Simulation summary

crystal; method; remark; result
tetragonal TiAl3 (101) on orthorhombic W2C (010); r2SCAN+rVV10; -; "W_sep 4.82 J/m²; minimum interfacial distance 1.95 Å; contact potential difference -0.31 eV"
monoclinic NbSb2 (20-1) on cubic GaSb (110); r2SCAN+rVV10; this method failed a lab check: work of separation; W_sep 0.75 J/m²
fcc Pt (111) on hexagonal InN (0001)A; r2SCAN+rVV10; this method failed a lab check: work of separation; W_sep 3.20 J/m²
pyroxene-type BiGaO3 (001) on eulytite-type Bi4Ge3O12 (100); r2SCAN+rVV10; -; "W_sep 1.13 J/m²; minimum interfacial distance 1.79 Å; interface dipole Δ -0.48 eV"
cubic LaSe (100) on tetragonal SnO2 (100); r2SCAN+rVV10; this method failed a lab check: work of separation; W_sep 2.42 J/m²
R-3m Sr3V2O8(01-12) on Fm-3m KCl(110); r2SCAN+rVV10; -; "W_sep 0.52 J/m²; minimum interfacial distance 2.62 Å; interface dipole Δ -0.17 eV"
bcc Cs (110) on orthorhombic FeAl3Si2 (110); r2SCAN+rVV10; -; "W_sep 0.95 J/m²; minimum interfacial distance 3.57 Å; contact potential difference -2.45 eV"
Ti-terminated Ti2SnC (0001) (211 MAX type)–AgMg (110) interface; r2SCAN+rVV10; -; "W_sep 3.12 J/m²; adhesion energy Wad (capped at twice the metal's surface energy) 2.18 J/m²; contact angle θ 0 degrees; interfacial distance 2.42 Å"
orthorhombic Ag3PS4 (010) on rhombohedral RbTbSe2 (0001); r2SCAN+rVV10; -; "W_sep 0.23 J/m²; minimum interfacial distance 3.27 Å; interface dipole Δ 1.95 eV"
columbite MgNb2O6 (110) on scheelite-type CaZnF4 (001); r2SCAN+rVV10; -; "W_sep 1.15 J/m²; minimum interfacial distance 1.93 Å; interface dipole Δ -0.23 eV"
monoclinic TaTe2 (20-1) on wurtz-stannite Cu2MgSiS4 (010); r2SCAN+rVV10; this method failed a lab check: work of separation; W_sep 0.33 J/m²
YF3 (001) (β-YF3 type)–TiN (001) interface; r2SCAN+rVV10; this method failed a lab check: a work of adhesion's change between two substrates; "W_sep 1.12 J/m²; adhesion energy Wad (capped at twice the metal's surface energy) 1.12 J/m²; contact angle θ 112 degrees"
P-3m1 Ta2C(01-11) on P42/mbc PdSe(110); r2SCAN+rVV10; this method failed a lab check: work of separation; W_sep 2.45 J/m²
tetragonal SrGa4 (112) on TaN (10-10) (P-6m2); r2SCAN+rVV10; -; "W_sep 1.37 J/m²; minimum interfacial distance 2.03 Å; contact potential difference -1.64 eV"
L10 NbIr (100) on bcc Nb (110); r2SCAN+rVV10; -; "W_sep 5.17 J/m²; minimum interfacial distance 2.59 Å; contact potential difference -0.17 eV"
tetragonal BaZrN2 (001) on α-GaGeTe (0001); r2SCAN+rVV10; -; "W_sep 0.38 J/m²; minimum interfacial distance 3.63 Å; interface dipole Δ -1.75 eV"